First-principles data

Task: estimate the r2SCAN result for the (11-20) surface of CoNiGeSi3 (R3m) (thickness t = 7.6 Å).
Answer: avg. NN distance rNN 2.319 Å, film thickness (nucleus to nucleus) 6.078 Å and shortest interatomic distance 2.287 Å

Q: What does MACE-MPA-0 (machine-learned potential) give for neutral copper in an interstitial position (Cu_{i}) in ZnAlInSe4 (I-4) (supercell size: 35 atoms, reference: pure elements)?
A: The ΔEf is 0.18 eV.

Task: estimate the HSE06 result for the (001) surface of PdAs2 (C2/c) (8.0 Å film).
Answer: WF 4.64 eV

As measured, the (111) surface of Au (Fm-3m) has a work function of 5.31 eV (fcc, (111) face).
Task: estimate the MS2 result for the (111) surface of fcc gold (thickness t = 4.7 Å).
Answer: WF 5.38 eV

Q: What does SevenNet-0 (machine-learned potential) give for a neutral native calcium interstitial (Ca_{i}) in CaF2 (calcium fluoride) (Fm-3m) (F-rich case, periodic cell with 24 atoms)?
A: The ΔEf is 16.74 eV.

Q: What does LAK give for a sheet of MnBi2Te4?
A: The electron affinity (EA) is 3.83 eV.

Task: estimate the PBE+D3(BJ) result for Mo2S3Se (P-3m1).
Answer: lattice parameter a 3.179 Å and lattice parameter c 24.47 Å

Q: What does PBEsol give for an isolated sheet of TaMoS4?
A: The electronic DOS in a window of about ±0.4 eV centered on the Fermi energy is 0.483 states/eV per atom.

Task: estimate the LDA result for SiSe2 (silicon diselenide) (I-42d).
Answer: theoretical lowest direct bandgap 2.393 eV

Q: What does HSE03 give for an iodine substitutional on tellurium (ITe) in a sheet of BiSbSe2Te (I doping level: 25%) (remark: doubtful)?
A: The net spin magnetisation per cell is 0.500 μ_B and the largest local spin magnetic moment μ_spin is 0.038 μ_B.

Q: What does PBE give for the (100) surface of Sr2Ca2SiGe (Pmn21) (thickness t = 7.4 Å) (remark: doubtful: the gap is so narrow that the bands may be crossed or inverted)?
A: The theoretical lowest direct bandgap is 0.146 eV.

Task: estimate the LDA result for a sheet of MoSSe (P63mc) (1 layer).
Answer: theoretical lowest direct bandgap 1.762 eV

Task: estimate the PBE result for HfZr (R-3m).
Answer: formation enthalpy 0.07 eV atom⁻¹

Q: What does PBEsol give for Ge substituting for Si (site 1 of 3) in SnSiC2 (P3m1) (1 in 9)?
A: The lattice parameter a is 3.333 Å, the lattice parameter c is 16.41 Å, the mean distance between the dopant and its 4 nearest neighbours is 2.052 Å and the relative change in volume per atom is 0.700 %.

Q: What does PET-MAD-S 1.6 (machine-learned potential) give for HfSiTe4 (Cmc21) (remark: doubtful: it includes the strain energy of another functional's geometry)?
A: The formation enthalpy is -0.47 eV atom⁻¹.

Task: estimate the HSEsol result for the (11-20) surface of AlCu2InO4 (P-3m1) (6.2 Å film).
Answer: valence band maximum below the vacuum level 5.56 eV